First-principles data

In2Al6AsPSb6 (Cm) by LDA (remark: doubtful: it includes the strain energy of another functional's geometry) -> energy of mixing from InAl3AsSb3 and InAl3PSb3 in the Pm structure 0.137 meV/atom